Calculated properties

| Compound | Symmetry | Method | Result |
|---|---|---|---|
| HgMgO$_{2}$ | C2/c, monoclinic | r2SCAN meta-GGA | Bader partial charge averaged over Mg sites 1.76 e; Bader partial charge averaged over Hg sites 0.83 e; Bader partial charge averaged over O sites -1.30 e |
| Ba$_{4}$O$_{12}$Re$_{2}$Y | R-3m, rhombohedral | r2SCAN meta-GGA | size of the spin moment per rhenium atom with spin-orbit interaction included 0.19 μB; total spin magnetization with SOC 0.93 μB per formula unit |
| CaCo$_{2}$Cu$_{4}$O$_{14}$Sr$_{4}$Y | C2/m, monoclinic | r2SCAN+U | enthalpy of formation -2.13 eV atom⁻¹ |
| CsGePuS$_{4}$ | P-1, triclinic | r2SCAN+rVV10 shifted to the HSE06 gap | long-wavelength refractive index 2.11; electronic contribution to the dielectric constant 4.44; refractive index at 589 nm 2.18; optical birefringence (λ → ∞) 0.106; Δn at 589 nm 0.134; Abbe value 18 |
| C$_{16}$H$_{18}$N$_{2}$O$_{9}$ | P1, triclinic | r2SCAN+rVV10 | B$_{0}$ 17 GPa |
| InP | P42/mnm | r2SCAN+rVV10 | ΔE(VB1–VB2) 0.00 eV |
| LaPd$_{4}$S$_{2}$ | P4$_{2}$/mnm, tetragonal | r2SCAN meta-GGA | Pd–S nearest-neighbor distance 2.47 Å; La–S nearest-neighbor distance 3.07 Å |
| Y2FeB | R3m | r2SCAN+rVV10 | EFG V$_{zz}$ (Fe) 0.16 ×10²¹ V/m²; Fe-site field-gradient asymmetry parameter 0.00; EFG V$_{zz}$ (B) 1.01 ×10²¹ V/m²; B-site field-gradient asymmetry parameter 0.00; magnitude of the B quadrupole coupling constant 0.992 MHz; maximum boron nuclear quadrupole resonance (NQR) frequency 0.496 MHz |
| BaPt2Ga2 | P21/c | r2SCAN meta-GGA | calculated E$_{g}$ (with SOC) 0.00 eV |
| Ru$_{4}$ScZr$_{3}$ | Pmmm, orthorhombic | r2SCAN meta-GGA | enthalpy of formation -0.73 eV atom⁻¹ |
| Ge$_{3}$SiTi$_{2}$ | C222$_{1}$, orthorhombic | r2SCAN meta-GGA | mean imaginary part of the interband dielectric function from 800 to 2500 nm 30 |
| Au6ZnSn | C2/m | r2SCAN meta-GGA | unscreened Drude plasma frequency ħω_p 7.23 eV; minimum Drude plasma frequency over polarization directions 6.72 eV; plasmonic figure of merit −ε′/ε″ at 633 nm 1.3; fraction of incident sunlight absorbed by an opaque specimen 23 %; fraction of daylight transmitted by a 10-nm-thick film 31 %; width of the photon-energy range with hyperbolic dispersion 0.00 eV |
| F$_{6}$FeMg$_{2}$ | P4$_{2}$/mnm, tetragonal | r2SCAN+U | mean Fe spin magnetic moment including the spin polarization it induces 4 μB |
| (CH$_{3}$NH$_{3}$)$_{2}$KRuBr$_{6}$ | P-3m1, trigonal | r2SCAN+rVV10 shifted to the HSE06 gap | n$_{o}$(589 nm) 2.19; refractive index n in the crystallographic c direction at λ = 589 nm 1.88 |
| Co$_{3}$La$_{4}$NiO$_{12}$ | P-1, triclinic | r2SCAN+U | shear elastic modulus 74.9 GPa; E 195 GPa; Poisson's ratio ν 0.30; crystallographic density D$_{x}$ 7.10 g/cm3; bulk modulus B 164 GPa; universal elastic anisotropy index 0.12 |
| BaPdCuIn | R3m | r2SCAN meta-GGA | Bader partial charge averaged over Ba sites 1.24 e; Bader partial charge averaged over Pd sites -0.94 e; Bader partial charge averaged over Cu sites -0.35 e; Bader partial charge averaged over In sites 0.05 e |